Calculated properties

Within DD-r2SCAN, Fe incorporated on the Hf sublattice (Fe_Hf) in tetragonal HfSiO4 [I41/amd] (in its lowest form at each charge) (remark: not checked against measurements) is found to have a transition level ε(1-/2-) measured from the VBM of 4.97 eV, a pressure coefficient of the (-1/-2) transition level relative to the valence band maximum of 44 meV/GPa and a pressure coefficient of the depth of the (-1/-2) charge transition level below the conduction band edge of -20 meV/GPa.

S on O's site next to Sn on Si's site in alpha-quartz SiO2 [P3221] (net spin 1 μB at charge +3 and 0 μB at charge +2, in a metastable form at charge +2) was studied in DD-r2SCAN (remark: it has rearranged away from the named sites; one charge is never the lowest (negative U); an unsure charge correction), where its transition level ε(3+/2+) measured from the VBM equals 3.30 eV and its transition level ε(3+/2+) measured down from the CBM equals 7.28 eV.

Pb incorporated on the Mg sublattice (Pb_Mg) in cubic ordered Mg0.125Zn0.875Se [F-43m] (an ordered alloy) was studied in G₀W₀@r2SCAN + r2SCAN relaxation energies (remark: spin-orbit coupling matters here, and is left out; the host's gap may be too narrow; not converged with the cell's size; not checked against measurements), where its transition level ε(2+/1+) measured from the VBM equals 0.71 eV and its transition level ε(1+/0) measured from the VBM equals 1.32 eV.

Within HSE06 on r2SCAN geometries, an extra In atom in hydrogenated amorphous silicon carbonitride (SiCN:H) with 21% H (mean over cells' lowest sites) (remark: not checked against measurements; the glass is a bond-switching model; the guest binds to a flaw of the glass in some cells) is found to have a transition level ε(3+/1+) measured from the VBM of 0.69 eV.

an added Sb atom in a-SiBCN (8% H) (mean over cells' lowest sites) was studied in PBEsol on r2SCAN geometries (remark: not checked against measurements; the glass is a bond-switching model; the guest binds to a flaw of the glass in some cells; an electronic state is unsure; charge or spin leaves the guest in some cells; this method may prefer other sites), where its transition level ε(1+/0) measured from the VBM equals 0.68 eV.

Within DD-r2SCAN, the H–Y complex (H_i–Y_Hf) in ordered Hf0.5Zr0.5O2 [Pc] (an ordered alloy, in its lowest form at each charge) (remark: not checked against measurements) is found to have a transition level ε(0/2-) measured from the VBM of 4.39 eV, a pressure coefficient of the (0/-2) transition level relative to the valence band maximum of 6 meV/GPa and a pressure coefficient of the depth of the (0/-2) charge transition level below the conduction band edge of 8 meV/GPa.

Ti on Hf's site next to interstitial Li in monoclinic HfO2 [P21/c] (net spin 0 μB at charge +1 and 1 μB at charge 0) was studied in DFT-r2SCAN (remark: this method missed its lab check), where its transition level ε(1+/0) measured from the VBM equals 2.92 eV and its donor ionization energy (1+/0) equals 1.67 eV.

As incorporated on the O sublattice (As_O) in ZnO (net spin 0 μB at charge +5 and 1 μB at charge +4, in a metastable form at charge +5) was studied in DFT-r2SCAN (remark: it has rearranged away from the named sites; one charge is never the lowest (negative U); the same atoms are lower as another defect; an unsure charge correction; this method missed its lab check), where its transition level ε(5+/4+) measured from the VBM equals 0.03 eV and its transition level ε(5+/4+) measured down from the CBM equals 1.23 eV.

Interstitial W (W_i) in alpha-Al2O3 (net spin 1 μB at charge -1 and 0 μB at charge -2) was studied in HISS (remark: one charge is never the lowest (negative U); this method missed its lab check), where its transition level ε(1-/2-) measured from the VBM equals 7.66 eV and its transition level ε(1-/2-) measured down from the CBM equals 1.78 eV.

Within DFT-r2SCAN, the vacancy–Sn complex (V_Zn–Sn_Ga) in monoclinic InGaZnO4 [P2/m] (with its cations ordered, net spin 1 μB at charge 0 and 0 μB at charge -1) (remark: one charge is never the lowest (negative U); this method missed its lab check) is found to have an acceptor ionization energy (0/1-) of 0.23 eV and a transition level ε(0/1-) measured down from the CBM of 1.56 eV.

Fe incorporated on the Ge sublattice (Fe_Ge) in rutile GeO2 (net spin 2 μB at charge 0 and 3 μB at charge -1, in a metastable form at charge -1) was studied in DFT-HSE06 (remark: a lower electronic state was found), where its acceptor ionization energy (0/1-) equals 1.79 eV and its transition level ε(0/1-) measured down from the CBM equals 1.98 eV.

As on O's site in Aurivillius-phase SrBi2Ta2O9 [Cmc21] (on the 8b site with 1 Ta neighbours at a mean 1.89 Å) was studied in r2SCAN with HSE06 band edges (remark: an unsure finite-size correction; the host's gap is unsure; this method missed its lab check), where its transition level ε(7+/5+) measured from the VBM equals 2.57 eV and its transition level ε(7+/5+) measured down from the CBM equals 1.20 eV.